First-principles data

Within PBE+D3(BJ), a sheet of WMo2S3Se3 (Cm) (1 layer) (remark: doubtful) is found to have an ionization energy of 5.37 eV. The (010) surface plane of orthorhombic zinc silicon nitride (Pna21) (12.5 Å film) was studied in PBEsol, where its ionization energy equals 6.09 eV. Within PBE+D3(BJ), a sheet of W2MoS4Se2 (Cm) (1 layer) (remark: doubtful) is found to have an ionization energy of 5.79 eV. Within r2SCAN, a two-dimensional crystal of BiSbGa2Te6 (Pm) (2 layers) (remark: doubtful) is found to have an ionization energy of 4.86 eV. A two-dimensional crystal of Ge2SeTe (Pmc21) (2 layers) was studied in HSE06@PBE (remark: doubtful: the cells may differ in a second way, such as a distortion that only some of them made, so their differences needn't come from the stated change), where its ionization energy equals 4.24 eV. The (001) surface plane of β-silver telluride (11.4 Å film) was studied in r2SCAN, where its ionization energy equals 4.28 eV. The (010) surface of AlGaAs2 (Cm) (17.9 Å film) was studied in LDA, where its ionization energy equals 5.28 eV. The (11-20) surface plane of In2CO (R3m) (7.4 Å film) was studied in PBE, where its ionization energy equals 4.82 eV. The (11-20) surface plane of CdMgS2 (P3m1) (8.2 Å film) was studied in LDA, where its ionization energy equals 6.65 eV. The (010) surface of Ge2Sb2Te5 (Cm) (6.0 Å film) was studied in AM05, where its ionization energy equals 4.44 eV. Within r2SCAN, the (100) surface plane of tetragonal zirconia (3.6 Å film) is found to have an ionization energy of 6.56 eV. Within r2SCAN, the (111) surface plane of diamond cubic silicon (Fd-3m) (6.3 Å film, hydrogen-capped) is found to have an ionization energy of 5.08 eV.